Calculated properties

crystal, symmetry, case, measured, functional, remark, result
LaMn6CoO12, "C2/m, #12", -, -, PBE+U, -, average volume per atom 10.8 Å³/atom
HfZrSi2, "Pmc21, #26", -, -, GGA-PBE, -, DOS within ~0.2 eV of EF 0.251 states/eV per atom
δ′-Ti2N, I41/amd, +3% biaxial strain in the (001) plane, -, optB88-vdW, -, theoretical band gap 0.00 eV
Mn3Ir, "P63/mmc, #194", -2.25% [1-100] uniaxial strain, "unstrained Mn3Ir (L12 (AuCu3 type), Pm-3m): band gap 0 eV (metallic, no gap)", r2SCAN+rVV10, -, theoretical band gap 0.00 eV
rock salt NaI, -, -, "band gap 5.9 eV (300 K, Tl-activated scintillator)", r²SCAN, -, "theoretical direct gap Eg,dir 4.487 eV"
La2Sn, "P63/mmc, #194", -, -, PET-OMat-S (machine-learned potential), -, E_f -0.64 eV per atom
VZr2TaSi4, "Pmmm, #47", -, -, r²SCAN, doubtful: it includes the strain energy of another functional's geometry, E_f -0.34 eV per atom
Nb3Mo5N8, "Cm, #8", +0.8% [100] uniaxial strain, -, GGA-PBE, -, average volume per atom 10.4 Å³/atom
Hg2STe, "P-4m2, #115", -, -, LDA, doubtful, "single-crystal elastic constant C44 10.62 GPa; Hill-averaged Poisson ratio 0.406; speed of sound (longitudinal, polycrystalline) 2.940 km s⁻¹; shear sound speed (polycrystalline) 1.172 km s⁻¹; Debye temperature derived from elastic moduli 128.5 K"
Fe6CoPd, "Amm2, #38", -, -, PET-OMat-S (machine-learned potential), -, softest optical mode frequency at q = 0 (negative if unstable) 119.2 cm⁻¹
HfTi4Nb2N7, "R3m, #160", in the HfTi4V2N7 lattice, -, r²SCAN, -, DOS within ~0.4 eV of EF 0.364 states/eV per atom
InAg3O2, "R-3m, #166", -, -, GGA-PBE, -, softest optical mode frequency at q = 0 (negative if unstable) 31.71 cm⁻¹
antiperovskite La3AlC, -, -, -, GGA-PBE, -, DOS within ~0.2 eV of EF 0.789 states/eV per atom; shear modulus (VRH average) 35.80 GPa; Hill Young's modulus EH 88.68 GPa; single-crystal elastic constant C11 105.1 GPa; single-crystal elastic constant C12 32.29 GPa; single-crystal elastic constant C44 35.39 GPa
GeSiO4, "I41md, #109", -, -, GGA-PBEsol, -, average volume per atom 8.6 Å³/atom
YSc2InN4, I-4m2, "+2.4% biaxial strain in the (110) plane, other dimensions held", -, GGA-PBE, -, avg. NN distance rNN 2.306 Å; min. Sc–1NN distance 2.262 Å; distance from scandium to the furthest atom in its first coordination sphere 2.371 Å
Mn2PtPd5, P4/mmm, -, -, AM05, -, DOS within ~0.2 eV of EF 1.020 states/eV per atom; spin polarisation near the Fermi level 3.03 %; highest spin moment of any atom 3.775 Bohr magnetons
SnSi4C5, "P3m1, #156", +1% [0001] uniaxial strain, -, GGA-PBEsol, -, ⟨ε⊥⟩ -0.113 %
Cr2FeCoO6, "R3, #146", under biaxial strain of +1% in the (11-20) plane, -, SevenNet-0 (machine-learned potential), -, "strain energy Es 1.293 meV atom⁻¹; average in-plane normal stress (+ tensile, − compressive) 1.971 GPa"
CsRbSnF6, "P3m1, #156", -, -, GGA-PBEsol, -, E_f -2.77 eV per atom
MgTiO3, R-3, on the lattice of MnTiO3, "unstrained MgTiO3 (geikielite, R-3): band gap 3.7 eV", HSE06, -, "theoretical direct gap Eg,dir 5.076 eV"
Zr2S3Te, "P3m1, #156", -, -, PBE+D3(BJ), -, density 4.822 g/cm^3; avg. NN distance rNN 2.625 Å; a-axis lattice constant 3.593 Å; cell length c 12.51 Å; average nearest-neighbor distance at the 6-coordinate Zr site 2.661 Å
alpha-SnO, P4/nmm, -, smallest direct gap 2.27 eV, r2SCAN+D3(BJ), doubtful: the gap is so narrow that the bands may be crossed or inverted, "theoretical direct gap Eg,dir 2.207 eV"
AgKBr2, "P4/mmm, #123", -, -, GGA-PBE, -, density 4.640 g/cm^3; avg. NN distance rNN 3.271 Å; a-axis lattice constant 3.795 Å; cell length c 22.88 Å; average nearest-neighbor distance at the 14-coordinate Ag site 3.428 Å
LaAlO3, Imma, -2% biaxial strain in the (001) plane, -, GGA-PBEsol, -, "strain energy Es 12.22 meV atom⁻¹; average in-plane normal stress (+ tensile, − compressive) -9.263 GPa"